DFT results

crystal & symmetry & method & net magnetic moment μ [Bohr magnetons per atom] \\
\hline
Co$_6$LuTi$_4$Zr & I4/mmm & DFT (LDA) & 0.00 \\